Computed values

Formula, Symmetry, Case, Theory, Remark, Result
tetragonal europium iridium aluminum silicide EuIrAl4Si2, P4/mmm, "Ni_Ir, 1 in 4", PBEsol, -, density of states N(E) averaged over approximately EF ± 0.4 eV 0.535 states/eV per atom; near-EF spin polarization 54.15 %; net spin magnetisation per cell 27.23 μB; maximum site-projected spin moment 6.733 μB
Sr2Ag2NiO2Se2, I4/mmm, "(100) surface, 5.9 Å film", HSE06, doubtful, electron affinity (EA) 3.44 eV
tetragonal Co-Cu-Ga compound Co4CuGa5(110) slab, P4/mmm, 4.0 Å film, r2SCAN, -, density of states N(E) averaged over approximately EF ± 0.2 eV 0.378 states/eV per atom; maximum site-projected spin moment 1.720 μB
SrCaAg, C2/m, -, LDA, -, calculated bandgap energy 0.00 eV
hexagonal Ru-Sn compound RuSn8, P-62m, -, MACE-MPA-0 (machine-learned potential), -, K0 57 GPa
orthorhombic Fe-Co-Pt compound FeCoPt, Cmcm, -, GAM, -, density of states N(E) averaged over approximately EF ± 0.4 eV 0.677 states/eV per atom; near-EF spin polarization -60.11 %; maximum site-projected spin moment 3.019 μB
trigonal barium vanadium fluoride BaV2F6(11-20) slab, P-31m, 8.3 Å film, HSE06, not the ground state, magnetic moment per atom 0.67 Bohr magnetons per atom
IrAl3, Cmcm, "(001) surface, 4.2 Å film", MS-B86bl, doubtful: it includes the strain energy of another functional's geometry, surface formation energy 1.90 J/m2
orthorhombic NbRb3S2Te2, Fmm2, -, PET-OMat-S (machine-learned potential), -, modulus of rigidity (Hill average) 5.19 GPa; modulus of elasticity (Hill average) 13.57 GPa; highest phonon frequency at q = 0 for the cell used in the calculation 432.8 cm⁻¹; Poisson's ratio (Hill) 0.306; polycrystalline longitudinal elastic wave velocity vl 2.330 km s⁻¹; polycrystalline shear wave velocity 1.231 km s⁻¹
monoclinic ordered CaIrGa0.5Al0.5, C2/c, "Ru_Ir, 1 in 8", r2SCAN, -, substitutional energy 1.32 eV
tetragonal Ni-Cu-Zn compound Ni4Cu3Zn(100) slab, I4/mmm, 4.0 Å film, HSE06, -, magnetic moment per atom 0.41 Bohr magnetons per atom
tetragonal Zr-Nb-Rh compound Zr2NbRh, P4/mmm, "Ir_Rh, 1 in 8", r2SCAN-L, doubtful: it includes the strain energy of another functional's geometry, substitutional energy -0.30 eV
cubic Ni-Cu-Al compound Ni3CuAl4, Im-3m, "Zn_Al, 1 in 16", LDA, -, density of states N(E) averaged over approximately EF ± 0.4 eV 0.359 states/eV per atom
monoclinic Cu4STe2, P21/m, "neutral N_i, 28-atom cell, from the pure elements", SG4, doubtful: it includes the strain energy of another functional's geometry, E_f 1.72 eV
A15 Ta3Au, Pm-3n, -, LDA, -, density of states N(E) averaged over approximately EF ± 0.4 eV 1.122 states/eV per atom
trigonal ordered Ba0.5Sr0.5PdP(11-20) slab, P-3m1, 4.1 Å film, mBEEF, -, density of states N(E) averaged over approximately EF ± 0.2 eV 0.383 states/eV per atom
rhombohedral Sc-Ir-Rh compound Sc4Ir2Rh(10-11) slab, R-3m, 7.6 Å film, PET-OMAD-S (machine-learned potential), -, surface formation energy 1.72 J/m2
monoclinic yttrium scandium aluminum nitride Y3Sc4AlN8, P2, "neutral Va_Y (site 2 of 3), 32-atom cell, from the pure elements", r2SCAN, -, E_f 8.55 eV
orthorhombic Ca-Ni-In compound CaNiIn4(110) slab, Cmcm, 8.5 Å film, HSE06, doubtful: it includes the strain energy of another functional's geometry, surface formation energy 0.90 J/m2
cubic Rh-Au compound RhAu7, Fm-3m, "Ag_Au (next to 12 Au), 1 in 28", r2SCAN, -, unit-cell parameter a 8.162 Å; ⟨d⟩ from the doped site to its 12 NNs 2.879 Å; ΔV_atom/V_atom -0.079 %
tetragonal scandium arsenide Sc2As, P4/nmm, -, HSE06, -, density of states N(E) averaged over approximately EF ± 0.2 eV 0.589 states/eV per atom
hexagonal Y-Pt-Pd-In compound YPtPdIn, P63mc, "Sr_Y, 1 in 8", r2SCAN, -, substitutional energy 1.28 eV
monoclinic ordered PbSe0.25Te0.75, Pm, -, DD-r2SCANH, -, calculated largest energy gap near the Fermi level 0.729 eV; calculated occupied-unoccupied gap 0.729 eV
W3Mo2S10, Cm, "sheet, 2 layers", LDA, doubtful, electron affinity (EA) 4.21 eV